With MVS, we obtain for Zr4FeCo (space group I422) a 589 nm reflectivity of 61.11 %, a 589 nm refractive index of 3.228, a k (589 nm) of 3.915, a 193 nm refractive index of 1.070 and a k (193 nm) of 2.331. Calculations on Co5Cu4 (space group I4/mmm) with DFT-PBEsol yield a 589 nm reflectivity of 68.53 %, a 589 nm refractive index of 2.235, a k (589 nm) of 4.236, a 193 nm refractive index of 1.139 and a k (193 nm) of 1.885. With DFT-r2SCAN, we obtain for FeAg3F7 (space group Cmmm) (shear strain of +1.8% between the [100] and [001] directions) a 589 nm reflectivity of 9.989 %, a 589 nm refractive index of 1.359, a k (589 nm) of 0.689, a 193 nm refractive index of 1.637 and a k (193 nm) of 0.477. With DFT-r2SCAN, we obtain for Pt4CuAl5 (space group P4/mmm) (remark: doubtful) a 589 nm reflectivity of 61.12 % and a k (589 nm) of 3.443. With DFT-r2SCAN, we obtain for Hf6CoGa2 (space group P-62m) a 589 nm reflectivity of 47.09 %, a 589 nm refractive index of 3.271 and a 193 nm refractive index of 1.711. With DFT (LDA), we obtain for Zr3Ru (space group Pm-3n) a 589 nm reflectivity of 69.54 %, a 589 nm refractive index of 3.524, a k (589 nm) of 5.080, a 193 nm refractive index of 1.081 and a k (193 nm) of 2.386. Calculations on CrNbO3 (space group R-3c) with DFT-PBEsol (remark: doubtful: two programs disagree under PBEsol) yield a 589 nm reflectivity of 34.07 % and a k (589 nm) of 1.616. With DFT-r2SCAN, we obtain for CaSc2CSn (space group P4/mmm) a 589 nm reflectivity of 46.36 %, a 589 nm refractive index of 3.720, a k (589 nm) of 2.337, a 193 nm refractive index of 1.320 and a k (193 nm) of 1.772. With DFT-r2SCAN, we obtain for IrGa (space group Pnma) a 589 nm reflectivity of 52.64 %, a 589 nm refractive index of 3.416, a k (589 nm) of 3.058, a 193 nm refractive index of 2.475 and a k (193 nm) of 2.144. With DFT-r2SCAN, we obtain for NiRhAl4 (space group P3m1) a 589 nm reflectivity of 70.47 %, a 589 nm refractive index of 2.075, a k (589 nm) of 4.318, a 193 nm refractive index of 0.839 and a k (193 nm) of 2.150. With mBEEF, we obtain for WMo4Si3 (space group I4/mcm) (shear strain of +2.25% between the [100] and [001] directions) a 589 nm reflectivity of 51.35 %, a 589 nm refractive index of 3.672, a k (589 nm) of 2.892, a 193 nm refractive index of 2.263 and a k (193 nm) of 2.173. With TM, we obtain for BaSrCo4P8 (space group P4/mmm) a 589 nm reflectivity of 45.54 %, a 589 nm refractive index of 2.980, a k (589 nm) of 2.459, a 193 nm refractive index of 2.140 and a k (193 nm) of 1.778.